Relaxed structures from a DFT study of Cu on Zn's site at the S core of the 30° Shockley partial in ZnS (F-43m)

They can include metastable forms and reference structures, such as a clean host or a free molecule. Learned potentials proposed many of the starting structures, and made any amorphous part.

The defect in the dipole's cell (CuS288Zn287, charge +1, net moment 2 μB), relaxed in r2SCAN:
576
Lattice="20.4859 -18.6917 0.9476 19.2474 18.6917 -1.1336 0 0 15.2456" pbc="T T T"
S 10.458 8.927 -0.541
Zn 12.67 9.687 -0.45
Zn 25.9 9.763 -0.538
S 12.689 12.043 -0.456
S 25.89 12.076 -0.504
S 14.916 5.814 -0.386
S 21.557 5.832 -0.361
Zn 17.117 6.588 -0.356
Zn 23.735 6.637 -0.426
S 17.102 8.927 -0.395
S 23.713 8.957 -0.448
Zn 19.303 9.713 -0.395
S 19.313 12.048 -0.379
Zn 14.908 12.804 -0.388
Zn 21.515 12.845 -0.412
Zn 21.617 3.506 -0.274
S 21.549 15.177 -0.347
Zn 17.177 15.942 -0.307
S 24.019 -0.407 -0.075
Zn 13.02 0.376 -0.081
Zn 19.601 0.386 -0.092
Zn 26.148 0.438 -0.107
S 15.374 -3.508 0.131
Zn 17.554 -2.725 0.075
Zn 24.196 -2.747 0.116
S 26.524 -6.599 0.244
S 28.747 -3.446 0.223
S 13.251 -6.625 0.316
Zn 28.734 -5.832 0.317
Zn 10.996 -2.762 0.301
Zn 8.843 -5.842 0.523
Zn 30.986 -2.776 0.54
S 8.819 -3.535 0.591
S 35.439 -3.54 0.624
Zn 4.505 -2.702 0.729
S 31.176 -0.398 0.804
S 37.779 -0.408 0.751
Zn 35.61 0.389 0.798
S 4.592 -0.368 0.851
Zn 2.423 0.413 0.917
S 35.752 2.719 0.98
Zn 9.039 0.342 1.066
Zn 4.836 3.524 1.129
Zn 31.47 3.604 1.108
S 31.448 5.899 1.168
Zn 29.25 0.626 1.323
S 9.328 2.676 1.297
S 29.255 2.871 1.344
Zn 7.126 6.592 1.299
Zn 27.021 6.684 1.348
S 11.565 5.765 1.437
S 27.012 8.987 1.354
Zn 24.798 12.856 1.416
Zn 11.58 3.388 1.502
S 24.854 5.853 1.476
Zn 13.77 6.554 1.509
Zn 20.433 6.606 1.542
S 13.775 8.909 1.462
S 20.41 8.936 1.51
Zn 15.983 9.686 1.508
Zn 22.603 9.732 1.464
S 16.003 12.032 1.517
S 22.601 12.057 1.487
Zn 18.212 12.818 1.53
S 16.12 2.71 1.622
S 22.736 2.712 1.64
Zn 18.307 3.488 1.643
Zn 24.886 3.539 1.556
S 18.242 5.822 1.556
S 18.254 15.157 1.593
Zn 20.466 15.96 1.568
S 14.13 -0.404 1.838
S 20.722 -0.403 1.827
S 27.319 -0.389 1.827
Zn 16.296 0.38 1.805
Zn 22.889 0.389 1.814
S 23.092 -15.944 2.039
S 18.676 -3.504 1.99
S 25.354 -3.497 2.043
Zn 14.253 -2.728 2.034
Zn 20.864 -2.735 1.981
Zn 18.717 -15.172 2.06
S 18.768 -12.84 2.128
S 25.381 -12.827 2.146
Zn 20.979 -12.057 2.111
S 20.989 -9.72 2.124
Zn 23.198 -8.953 2.142
S 16.548 -6.61 2.127
S 23.185 -6.608 2.096
Zn 25.39 -5.854 2.141
Zn 18.741 -5.834 2.081
Zn 27.561 -2.758 2.091
Zn 14.41 -12.029 2.202
S 14.385 -9.716 2.23
S 27.626 -9.74 2.217
Zn 16.584 -8.933 2.156
S 29.847 -6.611 2.24
Zn 12.148 -5.859 2.235
S 12.102 -3.559 2.184
Zn 29.838 -8.981 2.299
Zn 9.969 -8.944 2.367
S 9.953 -6.64 2.399
Zn 32.071 -5.882 2.393
S 32.108 -3.518 2.448
Zn 34.348 -2.768 2.532
Zn 7.769 -2.722 2.539
S 5.563 -3.516 2.618
S 34.482 -0.419 2.691
Zn 32.352 0.431 2.731
Zn 38.878 0.396 2.671
S 1.318 -0.393 2.812
S 7.801 -0.421 2.832
Zn 5.674 0.406 2.787
Zn 34.699 3.533 2.895
S 5.936 2.736 3.034
S 32.484 2.741 2.998
Zn 30.351 6.67 3.09
Zn 8.198 3.438 3.191
S 8.227 5.799 3.213
S 28.143 5.919 3.241
Zn 28.118 3.633 3.263
Zn 10.45 6.548 3.328
S 10.455 8.917 3.269
Zn 25.897 9.746 3.272
S 25.887 12.055 3.305
S 12.769 2.676 3.437
S 14.911 5.807 3.425
S 21.553 5.826 3.449
Zn 23.732 6.628 3.385
S 17.096 8.922 3.417
S 23.708 8.946 3.362
Zn 12.666 9.68 3.36
Zn 19.297 9.706 3.416
S 12.686 12.038 3.355
S 19.304 12.041 3.432
Zn 14.904 12.8 3.423
Zn 21.506 12.836 3.4
S 26.007 2.739 3.466
Zn 14.961 3.465 3.508
Zn 21.614 3.501 3.537
Zn 17.111 6.583 3.455
S 21.535 15.166 3.464
Zn 17.17 15.938 3.504
S 19.44 2.711 3.559
S 10.929 -0.538 3.725
S 17.424 -0.398 3.724
S 24.018 -0.41 3.736
Zn 19.596 0.383 3.716
Zn 26.147 0.434 3.705
Zn 12.992 0.346 3.761
S 15.374 -3.509 3.944
S 21.999 -3.506 3.9
Zn 17.552 -2.725 3.887
Zn 24.194 -2.749 3.928
S 19.788 -15.962 3.962
Zn 22.007 -15.169 3.952
S 22.07 -12.832 4.017
Zn 17.684 -12.049 4.039
Zn 19.882 -8.944 4.028
S 19.856 -6.61 3.991
Zn 15.434 -5.831 4.034
Zn 22.056 -5.846 3.993
S 28.746 -3.449 4.034
S 15.477 -12.837 4.1
Zn 24.29 -12.067 4.057
S 17.679 -9.721 4.059
S 24.307 -9.72 4.055
Zn 26.525 -8.971 4.12
Zn 13.283 -8.943 4.146
S 13.252 -6.633 4.138
S 26.525 -6.607 4.059
Zn 28.733 -5.836 4.129
Zn 11.017 -2.754 4.137
S 11.082 -9.72 4.256
Zn 8.849 -5.887 4.326
S 8.842 -3.592 4.388
S 35.433 -3.544 4.435
Zn 30.985 -2.777 4.352
Zn 4.495 -2.724 4.542
S 31.176 -0.398 4.615
S 37.764 -0.411 4.564
Zn 35.599 0.389 4.609
S 4.566 -0.392 4.678
Zn 2.407 0.408 4.736
Zn 9.143 0.312 4.819
S 35.747 2.719 4.792
Zn 31.469 3.604 4.922
Zn 4.854 3.494 4.955
S 31.446 5.899 4.986
Zn 29.251 0.625 5.136
S 9.339 2.651 5.103
Zn 7.139 6.556 5.131
S 29.254 2.87 5.158
S 11.564 5.761 5.248
Zn 27.02 6.674 5.159
S 27.011 8.975 5.165
Zn 24.791 12.829 5.225
Zn 11.584 3.383 5.308
S 24.852 5.847 5.287
Zn 13.769 6.551 5.32
S 13.773 8.906 5.273
S 20.405 8.93 5.32
Zn 15.981 9.683 5.32
Zn 22.598 9.72 5.274
S 15.998 12.029 5.329
S 22.592 12.043 5.297
Zn 18.207 12.814 5.341
S 16.122 2.711 5.43
Zn 24.885 3.534 5.367
S 18.242 5.82 5.366
Zn 20.432 6.601 5.353
S 18.246 15.153 5.404
Zn 20.456 15.955 5.379
S 22.735 2.71 5.45
Zn 18.308 3.488 5.452
S 20.721 -0.403 5.636
S 27.319 -0.39 5.639
Zn 16.312 0.383 5.624
Zn 22.887 0.387 5.624
S 14.158 -0.41 5.663
S 18.675 -3.504 5.802
Zn 20.862 -2.734 5.792
S 23.097 -15.951 5.856
Zn 18.711 -15.17 5.873
S 18.764 -12.839 5.939
Zn 20.975 -12.055 5.923
S 20.986 -9.718 5.935
S 16.545 -6.609 5.942
S 23.183 -6.608 5.907
Zn 18.738 -5.834 5.893
S 25.353 -3.498 5.853
Zn 27.56 -2.759 5.902
Zn 14.259 -2.729 5.85
S 25.388 -12.852 5.964
Zn 14.408 -12.028 6.017
S 27.629 -9.766 6.035
S 14.382 -9.715 6.049
Zn 23.195 -8.953 5.954
Zn 16.581 -8.932 5.969
Zn 25.39 -5.855 5.951
S 12.113 -3.567 6.02
Zn 29.835 -8.989 6.11
S 29.845 -6.617 6.051
Zn 12.147 -5.865 6.057
Zn 9.973 -8.969 6.178
S 9.961 -6.67 6.206
Zn 32.069 -5.885 6.203
S 32.106 -3.521 6.26
Zn 7.759 -2.802 6.305
Zn 34.347 -2.77 6.344
S 5.545 -3.55 6.429
S 7.79 -0.52 6.488
S 34.481 -0.42 6.506
Zn 32.351 0.43 6.545
Zn 38.863 0.397 6.481
S 1.296 -0.398 6.622
Zn 5.689 0.364 6.605
Zn 34.697 3.532 6.707
S 32.483 2.739 6.812
S 5.966 2.695 6.856
Zn 30.349 6.678 6.909
Zn 8.249 3.335 7.045
S 8.243 5.736 7.041
Zn 28.118 3.636 7.076
S 28.143 5.922 7.056
Zn 10.446 6.544 7.136
S 10.453 8.913 7.08
Zn 25.896 9.737 7.082
S 25.888 12.043 7.115
S 12.774 2.679 7.248
S 14.916 5.809 7.235
Zn 23.732 6.624 7.196
S 17.098 8.923 7.228
S 23.707 8.942 7.174
Zn 12.664 9.68 7.17
Zn 19.298 9.705 7.227
S 12.685 12.038 7.166
S 19.302 12.04 7.243
Zn 14.904 12.801 7.235
Zn 21.504 12.832 7.209
S 26.007 2.741 7.279
Zn 14.964 3.464 7.314
Zn 21.615 3.501 7.348
S 21.553 5.826 7.26
Zn 17.115 6.584 7.265
S 21.528 15.161 7.272
Zn 17.172 15.939 7.319
S 19.441 2.712 7.37
S 17.435 -0.398 7.543
S 24.018 -0.408 7.547
Zn 12.972 0.33 7.531
Zn 19.605 0.385 7.531
Zn 26.147 0.435 7.516
S 10.869 -0.484 7.628
S 21.999 -3.504 7.711
Zn 17.555 -2.725 7.702
Zn 24.194 -2.747 7.738
S 19.785 -15.961 7.773
Zn 22.005 -15.169 7.762
S 22.068 -12.832 7.827
Zn 19.881 -8.943 7.839
S 19.857 -6.609 7.802
Zn 22.056 -5.843 7.803
S 15.377 -3.509 7.766
S 28.745 -3.451 7.845
S 15.476 -12.839 7.912
Zn 24.289 -12.073 7.864
Zn 17.682 -12.049 7.851
S 17.679 -9.721 7.87
S 24.307 -9.724 7.863
Zn 26.525 -8.975 7.927
S 26.525 -6.611 7.868
Zn 15.434 -5.829 7.851
Zn 28.733 -5.838 7.939
Zn 11.007 -2.727 7.925
Zn 13.279 -8.936 7.966
S 13.248 -6.625 7.967
S 11.077 -9.71 8.085
Zn 8.857 -5.919 8.124
S 8.857 -3.634 8.159
S 35.434 -3.543 8.248
Zn 30.985 -2.778 8.163
Zn 4.484 -2.725 8.345
S 31.175 -0.399 8.428
S 37.769 -0.41 8.385
Zn 35.602 0.388 8.425
S 4.535 -0.395 8.476
Zn 2.39 0.412 8.534
S 35.748 2.717 8.603
Zn 31.469 3.606 8.735
Zn 4.863 3.487 8.752
S 31.447 5.901 8.8
Zn 29.251 0.627 8.949
Zn 7.142 6.555 8.924
S 9.438 2.662 9.007
S 29.255 2.872 8.97
Zn 27.023 6.686 8.974
S 27.013 8.989 8.982
Zn 24.79 12.83 9.028
Zn 11.638 3.456 9.124
S 11.588 5.809 9.062
S 24.855 5.854 9.101
Zn 13.794 6.577 9.13
S 13.783 8.926 9.085
S 20.408 8.934 9.132
Zn 15.991 9.695 9.131
Zn 22.601 9.723 9.085
S 16.005 12.038 9.141
S 22.593 12.045 9.106
S 16.125 2.716 9.242
Zn 24.887 3.54 9.18
S 18.245 5.823 9.178
Zn 20.436 6.605 9.164
Zn 18.215 12.82 9.154
S 18.256 15.159 9.217
Zn 20.468 15.959 9.192
S 22.737 2.714 9.263
Zn 18.312 3.491 9.263
Zn 16.313 0.388 9.431
Zn 22.892 0.391 9.437
S 14.151 -0.402 9.462
S 20.726 -0.401 9.452
S 27.319 -0.389 9.451
Zn 9.824 0.355 9.455
S 18.68 -3.504 9.615
Zn 20.867 -2.732 9.605
S 23.1 -15.949 9.662
Zn 18.711 -15.171 9.684
Zn 20.974 -12.055 9.733
S 20.986 -9.718 9.745
S 23.183 -6.606 9.716
Zn 18.743 -5.833 9.705
S 25.353 -3.496 9.663
Zn 27.561 -2.758 9.713
Zn 14.26 -2.72 9.665
S 7.731 -0.539 9.726
S 25.39 -12.856 9.769
S 18.764 -12.839 9.75
Zn 14.409 -12.029 9.829
S 27.629 -9.768 9.84
Zn 23.194 -8.95 9.759
Zn 16.584 -8.934 9.781
S 16.55 -6.611 9.754
Zn 25.39 -5.853 9.758
S 12.094 -3.525 9.834
S 14.386 -9.717 9.86
Zn 29.835 -8.988 9.92
S 29.846 -6.616 9.862
Zn 12.136 -5.836 9.875
Zn 9.969 -8.933 10.005
S 9.947 -6.626 10.048
Zn 32.069 -5.884 10.015
Zn 7.747 -2.794 10.033
S 32.106 -3.52 10.072
S 5.543 -3.549 10.228
Zn 34.348 -2.769 10.157
S 34.481 -0.42 10.319
Zn 38.881 0.395 10.3
S 1.32 -0.394 10.444
Zn 5.749 0.403 10.359
Zn 32.352 0.43 10.356
Zn 34.699 3.53 10.519
S 32.484 2.739 10.623
S 5.988 2.72 10.66
Zn 30.35 6.685 10.72
Zn 8.263 3.403 10.861
Zn 28.119 3.641 10.888
S 8.243 5.78 10.852
S 28.145 5.927 10.868
S 10.457 8.926 10.894
Zn 25.905 9.769 10.896
S 25.896 12.084 10.93
S 14.926 5.825 11.049
Zn 10.453 6.56 10.953
Zn 23.738 6.639 11.009
S 17.105 8.933 11.04
S 23.718 8.959 10.987
Zn 12.67 9.687 10.984
Zn 19.306 9.715 11.04
S 12.689 12.044 10.979
Zn 14.908 12.804 11.047
Zn 21.517 12.846 11.021
S 12.798 2.713 11.07
S 26.009 2.744 11.091
Zn 14.993 3.486 11.134
S 21.559 5.834 11.073
Zn 17.126 6.595 11.079
S 19.314 12.05 11.055
S 21.555 15.178 11.085
Zn 17.176 15.94 11.13
S 19.444 2.716 11.183
Zn 21.618 3.507 11.16
Zn 13.047 0.388 11.342
Zn 19.604 0.389 11.342
Zn 26.149 0.438 11.328
S 17.432 -0.395 11.352
S 24.02 -0.406 11.36
S 22.002 -3.504 11.523
Zn 17.558 -2.723 11.512
Zn 24.197 -2.745 11.55
S 10.879 -0.364 11.467
S 19.789 -15.961 11.583
Zn 22.008 -15.17 11.567
S 22.068 -12.832 11.635
S 19.86 -6.609 11.614
Zn 22.059 -5.843 11.615
S 15.38 -3.508 11.572
S 15.479 -12.84 11.723
Zn 24.286 -12.063 11.662
Zn 17.685 -12.049 11.663
S 17.682 -9.722 11.682
S 24.306 -9.717 11.669
Zn 26.523 -8.967 11.728
Zn 19.884 -8.943 11.651
S 26.525 -6.604 11.676
Zn 15.44 -5.83 11.66
Zn 28.734 -5.835 11.749
S 28.746 -3.448 11.656
Zn 10.982 -2.684 11.718
Zn 13.284 -8.934 11.773
S 13.253 -6.622 11.766
S 11.081 -9.702 11.895
Zn 8.839 -5.795 11.95
S 8.799 -3.471 11.992
Zn 30.985 -2.777 11.975
S 35.438 -3.54 12.06
Zn 4.517 -2.713 12.154
S 31.175 -0.398 12.239
S 37.773 -0.409 12.194
Zn 35.606 0.389 12.235
S 4.649 -0.376 12.271
Zn 2.464 0.406 12.337
S 35.751 2.718 12.414
Zn 4.853 3.517 12.54
Zn 31.471 3.606 12.545
S 31.45 5.901 12.608
Zn 7.129 6.595 12.725
Zn 29.251 0.628 12.76
S 9.381 2.614 12.79
S 29.256 2.873 12.781
Zn 27.024 6.694 12.783
S 27.014 8.999 12.791
Zn 24.808 12.873 12.847
Zn 11.586 3.419 12.934
S 11.575 5.785 12.874
S 24.857 5.859 12.911
Zn 13.782 6.565 12.942
S 13.78 8.918 12.897
S 20.417 8.943 12.944
Zn 15.989 9.692 12.942
Zn 22.61 9.741 12.897
S 22.611 12.068 12.92
Zn 24.887 3.544 12.991
S 18.249 5.827 12.992
Zn 20.44 6.612 12.977
S 16.007 12.037 12.952
Zn 18.217 12.822 12.965
S 18.263 15.161 13.027
Zn 20.475 15.965 13.001
S 16.129 2.716 13.06
S 22.738 2.716 13.074
Zn 18.317 3.494 13.078
Zn 16.314 0.387 13.242
Zn 22.891 0.392 13.248
S 14.146 -0.4 13.272
S 20.725 -0.4 13.262
S 27.321 -0.388 13.262
Cu 9.724 0.331 13.266
S 18.68 -3.504 13.425
Zn 20.867 -2.732 13.416
S 23.108 -15.949 13.466
Zn 18.715 -15.171 13.495
Zn 20.977 -12.054 13.543
S 23.185 -6.605 13.528
Zn 18.745 -5.834 13.516
S 25.354 -3.495 13.475
Zn 27.562 -2.757 13.525
Zn 14.258 -2.725 13.468
S 18.767 -12.84 13.562
S 25.385 -12.831 13.57
Zn 14.412 -12.029 13.638
S 20.989 -9.718 13.557
S 27.626 -9.738 13.648
Zn 16.587 -8.934 13.591
Zn 23.197 -8.95 13.571
S 16.552 -6.611 13.563
Zn 25.391 -5.852 13.57
S 12.085 -3.524 13.605
S 14.389 -9.717 13.667
Zn 29.838 -8.978 13.733
S 29.848 -6.608 13.674
Zn 12.14 -5.835 13.668
Zn 9.966 -8.913 13.804
S 9.94 -6.601 13.836
Zn 32.072 -5.88 13.827
S 32.108 -3.517 13.883
Zn 34.35 -2.768 13.968
Zn 7.772 -2.66 13.961
S 5.58 -3.494 14.053
S 34.483 -0.419 14.129
Zn 38.895 0.395 14.1
S 1.341 -0.388 14.235
Zn 32.353 0.43 14.166
Zn 5.7 0.466 14.205
S 7.824 -0.36 14.283
Zn 34.701 3.531 14.33
S 32.486 2.739 14.432
S 5.945 2.778 14.466
Zn 30.35 6.685 14.524
Zn 8.22 3.461 14.613
S 8.231 5.818 14.644
Zn 28.118 3.64 14.697
S 28.145 5.927 14.676
Zn 10.453 6.561 14.764
S 12.774 2.692 14.874
S 26.008 2.743 14.901
Zn 14.973 3.474 14.945
S 19.443 2.714 14.996
S 10.882 -0.481 15.144
S 17.428 -0.397 15.162
S 22.002 -3.505 15.335
S 19.793 -15.962 15.392
Zn 22.012 -15.17 15.375
S 22.07 -12.832 15.446
S 19.86 -6.61 15.426
Zn 22.059 -5.845 15.427
S 15.48 -12.84 15.534
Zn 24.287 -12.062 15.477
Zn 17.687 -12.049 15.474
S 17.683 -9.722 15.493
S 24.306 -9.715 15.483
Zn 26.521 -8.96 15.546
Zn 19.886 -8.944 15.463
Zn 15.437 -5.83 15.467
Zn 13.283 -8.936 15.577
S 11.078 -9.702 15.69
